derived from HSE06, and from a hydrogen-like model (on r²SCAN+rVV10's band mass), and from the study of a defect (r²SCAN+rVV10, against HSE06's band edges) run on trigonal Cd3STe2 [#156], substitutional indium on the cadmium site (In_Cd) finished: formation energy of ionized In with the Fermi level at the conduction band minimum = 0.22 eV